With PBE0-D3(BJ)//ωB97X-D3(BJ), we obtain for gaseous Ru(allyl)(CO)⁻ (singlet, anion of: (allyl)(carbonyl)ruthenium) (remark: a ground state's spin is unsure) an electronic energy of the triplet relative to the singlet of 0.10 eV. Calculations on gaseous SbFCl⁻ (singlet, anion of: chlorofluoroantimony) with PBE0-D3(BJ)//ωB97X-D3(BJ) (remark: a ground state's spin is unsure) yield an electronic energy of the triplet relative to the singlet of 0.02 eV. With ωB97M-V//ωB97X-D3(BJ), we obtain for gaseous Mo(PhEt)(CO)2 (name: dicarbonyl(ethylbenzene)molybdenum) an electronic energy of the triplet relative to the singlet of 0.38 eV. With r2SCAN-D4//ωB97X-D3(BJ), we obtain for gaseous Se(NH2)⁺ (singlet, cation of: amidoselenium) an electronic energy of the triplet relative to the singlet of 0.09 eV. Calculations on gaseous Ru(CO)3 (name: tricarbonylruthenium) with r2SCAN-D4//ωB97X-D3(BJ) yield an electronic energy of the triplet relative to the singlet of 0.35 eV. Calculations on gaseous HfH3⁻ (singlet, anion of: hafnium trihydride) with B2GP-PLYP-D3(BJ)//ωB97X-D3(BJ) (remark: a ground state's spin is unsure) yield an electronic energy of the triplet relative to the singlet of 0.18 eV. With PBE0-D3(BJ)//ωB97X-D3(BJ), we obtain for gaseous Pd(acac)⁻ (singlet, anion of: (acetylacetonato)palladium) an electronic energy of the triplet relative to the singlet of 0.22 eV. With PBE0-D3(BJ)//ωB97X-D3(BJ), we obtain for gaseous HCS⁻ (singlet, anion of: thioformyl radical) an electronic energy of the triplet relative to the singlet of 0.22 eV. With ωB97M-V//ωB97X-D3(BJ), we obtain for gaseous Hf(MeCp)Me (name: methyl(methylcyclopentadienyl)hafnium) (remark: spin-contaminated) an electronic energy of the triplet relative to the singlet of 0.27 eV. With r2SCAN-D4//ωB97X-D3(BJ), we obtain for gaseous ZrFCl2⁻ (singlet, anion of: dichlorofluorozirconium) (remark: a ground state's spin is unsure) an electronic energy of the triplet relative to the singlet of -0.02 eV. Calculations on gaseous PtF3⁻ (singlet, anion of: platinum trifluoride) with r2SCAN-D4//ωB97X-D3(BJ) yield an electronic energy of the triplet relative to the singlet of 0.27 eV. With PBE0-D3(BJ)//ωB97X-D3(BJ), we obtain for gaseous OsMe3⁻ (singlet, anion of: trimethylosmium) an electronic energy of the triplet relative to the singlet of 0.32 eV.